monoclinic ZrO2 (P21/c), vacancy on Zr's site, charge -4, no free-carrier scattering, 1e20 defects/cm³, 300 K, relaxation-time approximation
functional: PBEsol (partly with r²SCAN force constants) + T-matrix and Boltzmann transport
remark: the same calculation in r2SCAN missed its lab check on dopants that give free carriers; the defect's scattering is probably a little low; the change in the bonds probably reaches beyond the atoms calculated; the host's anharmonic force constants fit less well than usual; a lower structure may have been missed; this charge state may not be the stable one
frequency below which phonons contribute 50% of κ_L: 2.8 THz
cutoff phonon mean free path for 50% accumulation of κ_lat: 11 nm

N2O adsorbed on β-Si3N4(0001) with 6.0 F and 6.0 NH per nm², coverage 0.67 per nm², intact
functional: HSE06-D3//r²SCAN+rVV10
remark: not checked against measurements
adsorption energy (negative if bound): -0.23 eV

Al0.25Ga0.75N/SiO2 heterostructure formed on the polar surfaces of Al0.25Ga0.75N, model's only O atom bonded to one Al, one Ga and one Si in the amorphous SiO2 in a stack
functional: PBEsol on HSE06 geometries
remark: atoms' shifts narrowly missed their lab check; one small model of the interface
initial-state contribution to the O 1s binding-energy shift, measured from the mean line inside amorphous SiO2: 0.86 eV

otherwise clean GaAs(001)-β2(2×4), reaction Cl* → Cl(g) (desorption of a radical) at a surface As atom, a neighbouring As bears nothing, the dimer is a top one, 2.55 nm² cell
functional: r²SCAN+rVV10
length of the As-Cl bond before it breaks: 2.19 Å

cubic silicon (Fd-3m), Si recoil, bonded to 4 Si, 144-atom cell at 0 K, kicked along [-1 0.19 0], 47° from pointing at a bonded neighbour, on a line that passes 1.5 Å from the Si atom 4.3 Å ahead, one trajectory after a recoil of 22.6 eV
functional: r²SCAN molecular dynamics
displacement of the primary knock-on atom from its lattice site at 36.92 fs: 3.51 Å
displacement of the primary knock-on atom from its lattice site at 56.41 fs: 3.85 Å
displacement of the primary knock-on atom from its lattice site at 82.99 fs: 3.79 Å

isolated neutral C–Lu diatomic system, lowest electronic state found, relative to the separate atoms
functional: scalar-relativistic Hartree-Fock
remark: not checked against measurements
E_int at R = 1.1 Å: 24.97 eV
E_int at R = 1.2 Å: 15.29 eV
E_int at R = 1.3 Å: 9.462 eV
E_int at R = 1.4 Å: 5.738 eV
E_int at R = 1.5 Å: 3.241 eV
E_int at R = 1.6 Å: 1.394 eV

orthorhombic hafnium oxide (Pca21), Ti incorporated on the Hf sublattice, net spin 1 μB at charge +1 and 0 μB at charge 0
functional: r²SCAN
remark: the same atoms are lower as another defect; one charge would lose its carrier to a band
ΔQ in the one-dimensional configuration coordinate diagram (+1/0): 2.56 amu^½ Å
largest atomic displacement between the +1 and 0 charge states: 0.19 Å

amorphous InZnO_x (In/Zn = 1/1), In atom (bonded to 6 O at 2.15 to 2.23 Å), defect-free, quenched sample 3
functional: LAK on r²SCAN geometries
remark: such values missed their lab check, which had only other elements; a learned potential made the glass
¹¹⁵In C_Q: -107 MHz

surface-bound SiI on (10-11)-oriented hexagonal MoSi2 with silicon termination
functional: rev-vdW-DF2
shortest Si_ads–Si_surf distance: 2.44 Å
minimum adsorbate–surface Si–Mo distance: 2.59 Å
Si–I bond length in the adsorbate: 2.48 Å

gaseous GeOCl2, name: dichlorooxogermanium
functional: B2GP-PLYP-D3(BJ)//ωB97X-D3(BJ)
VIE: 11.00 eV

polar orthorhombic (Pca21) Hf0.5Zr0.5O2 with Si on 6.25% of the cation sites and uncompensated vacancies on 3.12% of the O sites, stress-free, one quasi-random Hf15Zr15Si2O62 cell, single domain, axis 1 the long one and 3 along the polarization as counted from fluorite
functional: r²SCAN
remark: not checked against measurements; the polar phase is strongly distorted; uncertain, as one strain is very soft; functionals disagree widely
piezoelectric coefficient d33: -5.9 pm/V

amorphous InGaO_x (In/Ga = 1/2), In atom (neighbours O at 2.10, 2.15, 2.15, 2.16 and 2.28 Å; nearest metal Ga at 3.01 Å; 2.02 Å from the defect) at an O vacancy (charge +1; the missing O was bonded to 2 In and 2 Ga; nearest metals Ga at 1.7 Å, In at 2.0 Å, In at 2.4 Å, Ga at 2.5 Å and Ga at 3.4 Å)
functional: LAK on r²SCAN geometries
remark: a learned potential made the glass; this form is never the stable one in HSE06
s-orbital spin population in the atom's PAW sphere: 0.038 electrons
α minus β p-electron population in the atom's PAW sphere: 0.045 electrons
on-site d spin population (PAW sphere): 0.016 electrons

Hf(NEt2)4 adsorbed on Mo(110), with half a layer of O in threefold hollows (2×1), coverage 0.55 per nm², reacted: split into HfC12H30N3 (on O) and C4H10N (on Mo), 1 Hf-N bond opened
functional: r²SCAN+rVV10
remark: not checked against measurements; other products may be lower
reaction energy for chemisorption from the gas, with reaction at the surface (negative = exothermic): -2.35 eV

low-density amorphous structure of InGaZnO4 at 5.53 grams per cubic centimetre, Ga atom (bonded to 5 O; 3.53 Å from the defect) at interstitial H (charge +1; as a hydroxyl; nearest metals Zn at 2.5 Å, Zn at 2.5 Å, In at 2.8 Å, Zn at 3.4 Å and In at 3.5 Å)
functional: r²SCAN
remark: not checked against measurements; a learned potential made the glass; without the cell's charged background, about 0.2 eV higher per unit of positive charge; with the core hole its sign may differ
initial-state Ga 1s binding energy relative to the average for gallium in the defect-free film: 0.54 eV
initial-state Ga 1s core-level binding energy shift relative to the same atom in the defect-free structure: 0.03 eV

dried amorphous SiO2 surface with strained, exposed Si and a free OH density of 1.4 nm⁻², C atom (bonded to 2 H, N and C; one of 4 alike) of intact adsorbed Hf(NEtMe)4, coverage 0.69 per nm²
functional: HSE06 ΔSCF on r²SCAN+rVV10 geometries
remark: not checked against measurements; one small patch, and a learned potential made the glass; the surface is metastable, as it has a lower form; at best metastable, as a reacted form is lower
C 1s binding energy shift relative to C bonded to 2 H, N and C in gas-phase Hf(NEtMe)4: 0.18 eV

gas-phase reaction [Zr(NEtMe)4]2 → 2 Zr(NEtMe)4
functional: ωB97M-V//PBE0-D3(BJ)
remark: not checked against measurements
ΔH_298K of dissociation: 73.1 kJ/mol
reaction Gibbs free energy at 298 K and 1 bar: -13 kJ/mol
reaction Gibbs free energy at 500 K and 1 bar: -68 kJ/mol
reaction Gibbs free energy at 700 K and 1 bar: -121 kJ/mol

an isolated pair of neutral Li and B atoms, lowest electronic state found, head-on collision, by centre-of-mass energy
functional: scalar-relativistic Hartree-Fock
remark: not checked against measurements
minimum approach distance at an energy of 1000 eV: 0.1213 Å
minimum approach distance at an energy of 3000 eV: 0.0539 Å

gas-phase dissociation Ti(NMe2)4⁺ → Ti(NMe2)3⁺ + NMe2
functional: ωB97M-V//ωB97X-D3(BJ)
remark: not checked against measurements
0 K dissociation energy: 2.20 eV

amorphous In-Ga-Zn oxide (In:Ga:Zn = 1:1:2), O atom (bonded to 1 In, 1 Ga and 1 Zn at 1.84 to 2.17 Å) (the higher in coupling of 2 such), defect-free, quenched sample 1
functional: LAK on r²SCAN geometries
remark: such values missed their lab check; a learned potential made the glass
oxygen-17 quadrupolar coupling C_Q: 5.47 MHz

Si2H6 on clean Ti(0001), coverage 0.84 per nm², reacted: split into Si2H2 (on Ti) and 4 × H (on Ti), 4 Si-H bonds opened
functional: RPBE
remark: may include a change of the slab's magnetic state; the slab's magnetism is unchecked
shortest Si-Ti bond length between adsorbate and surface: 2.48 Å

reaction H2* → 2 H* on Si-terminated CoSi2(111) precovered with 16.1 Si per nm², 1.12 nm² cell
functional: harmonic transition-state theory on r²SCAN+rVV10//rev-vdW-DF2
remark: the same calculation in rev-vdW-DF2 missed its lab check on clean surfaces' barriers
log10(k_1/s⁻¹), forward step, T = 200 °C: 3.5
log10(k_1/s⁻¹), forward step, T = 300 °C: 4.5
log10(k_1/s⁻¹), forward step, T = 400 °C: 5.1
log₁₀(k_−1/s⁻¹), reverse step, per site with θ = 1 for each reacting adsorbate, T = 300 °C: -0.5
base-10 logarithm of the reactive sticking coefficient at 300 °C: -6.7

gas-phase reaction Ru(EtCp)(dmpd) + Si(NH2)4 → Ru(NHSi(NH2)3)(EtCp) + Hdmpd, second reactant: a molecular model of an amino group; surface modeled: silicon nitride; Hdmpd: 2,4-dimethyl-1,3-pentadiene, dmpd: 2,4-dimethylpentadienyl
functional: transition-state theory with Eckart tunneling on r²SCAN-D4//ωB97X-D3(BJ)
remark: not checked against measurements
log10 k_HPL at 100 °C (k in cm³/molecule/s): -26.5
log10 k_HPL at 200 °C (k in cm³/molecule/s): -24.3
log10 k_HPL at 300 °C (k in cm³/molecule/s): -22.8
log10 k_HPL at 400 °C (k in cm³/molecule/s): -21.7

*RuO4 → *RuO3 + *O on CO*-precovered Ru(0001), 5.9 CO* nm⁻², 1.02 nm² cell
functional: optB88-vdW//rev-vdW-DF2
remark: the same calculation in rev-vdW-DF2 missed its lab check on clean surfaces' barriers
saddle-point energy with respect to the gaseous reactant: -3.93 eV

reaction Cu(iPr-amd)* → Cu* + iPr-amd* on Al-terminated θ-CuAl2(001), iPr-amd: N,N'-diisopropylacetamidinate
functional: harmonic transition-state theory on r²SCAN+rVV10//rev-vdW-DF2
remark: the same calculation in rev-vdW-DF2 missed its lab check on barriers; the surface itself rearranges; the saddle has no imaginary mode on a rigid slab
log₁₀(k_−1/s⁻¹), reverse step, per site with θ = 1 for each reacting adsorbate, T = 300 °C: 4.9

amorphous indium gallium zinc oxide with an atomic ratio of In:Ga:Zn = 1:3:2, O atom (bonded to 3 Ga; 3.47 Å from the defect) at interstitial H (charge -1; as a hydroxyl; nearest metals Ga at 2.4 Å, Zn at 2.6 Å, In at 2.9 Å, Zn at 3.0 Å and Zn at 3.0 Å)
functional: LAK on r²SCAN geometries
remark: such values missed their lab check; a learned potential made the glass; metals trap two of the electrons, and in HSE06 such forms are almost never as stable as charge +1; includes a lasting rearrangement of the glass
oxygen-17 quadrupolar coupling C_Q: 5.64 MHz

substrate-free Hf0.5Zr0.5O2 film 6 cation layers thick, cut parallel to the (100) plane of the monoclinic P21/c crystal, Hf and Zr in alternate planes, with 2 × (O added as a peroxide) on each face per 27 Å² cell
functional: r²SCAN+rVV10
remark: not checked against measurements
interlayer relaxation between cation layers 1 and 2 relative to the bulk (numbered from the surface, averaged over both faces): 2.5 %
interlayer relaxation between cation layers 2 and 3 relative to the bulk (numbered from the surface, averaged over both faces): 0.1 %
interlayer relaxation between cation layers 3 and 4 relative to the bulk (numbered from the surface, averaged over both faces): 0.2 %

GaN (wurtzite), Be content 12.5% and Si content 12.5% of cation sites, stress-free, one quasi-random Ga36Be6Si6N48 cell
functional: r²SCAN+rVV10
effective coordination number around N: 3.8
average first-shell bond length of N: 1.884 Å

Ir_3 on clean W-terminated WC(0001), lowest form found, unreacted with the surface
functional: RPBE
remark: the same calculation in r2SCAN+rVV10 missed its lab check
binding energy per atom relative to isolated adatoms (positive = bound): 0.14 eV
energy required to detach a single atom from the cluster onto the bare surface as an isolated adatom: 0.49 eV
E_form per atom (vs. bulk metal): -0.21 eV
cluster binding energy per atom with respect to atoms in vacuum (> 0 if bound): 6.73 eV

gaseous CH3CH2CH2CH2CH2CH2CH2
functional: ωB97M-V//ωB97X-D3(BJ)
remark: not checked against measurements
EA_adiab: 0.04 eV

(0001) graphite surface, one impact of a neutral 5 eV Ar atom, incident at 45° from the normal, on a line that passes 1.90 Å from C at the top and 1.47 Å from C at the top, slab at 0 K, depths below the host's highest atom, negative above it
functional: r²SCAN molecular dynamics
remark: one trajectory, not a mean
distance between the projectile and the closest atom at time 1.3 fs: 3.49 Å
distance between the projectile and the closest atom at time 15.6 fs: 2.93 Å
distance between the projectile and the closest atom at time 28.6 fs: 2.55 Å
distance between the projectile and the closest atom at time 44.2 fs: 2.45 Å
distance between the projectile and the closest atom at time 49.4 fs: 2.46 Å
distance between the projectile and the closest atom at time 62.4 fs: 2.51 Å

4H-SiC (P63mc), O on C's site next to a vacancy of C, 4H polytype, charge -1, spin 1/2, on the hexagonal site of C and the quasi-cubic site of C, about Cs symmetry, nucleus: Si with 3 C at 1.90 to 1.97 Å and 1 Si at 2.42 Å, 2.42 Å from the atom with the most spin, mean of 2 alike
functional: DD-PBE0 on HSE06 geometries
remark: the isotropic part lacks core polarization
isotropic ²⁹Si hyperfine parameter A_iso: -87.3 MHz
²⁹Si anisotropic hyperfine parameter b (with A∥ = a + 2b): -9.57 MHz

polar orthorhombic (Pca21) ZrO2 with Sr on 6.25% of the cation sites and compensating vacancies on 3.12% of the O sites, (001) film at +2% biaxial strain, one quasi-random Zr30Sr2O62 cell, single domain, axis 1 the long one and 3 along the polarization as counted from fluorite
functional: LDA
remark: not checked against measurements
elastic stiffness C11: 286 GPa
elastic stiffness C22: 328 GPa
elastic stiffness C33: 313 GPa
elastic stiffness C23: 104 GPa
elastic stiffness C13: 96 GPa
elastic stiffness C12: 98 GPa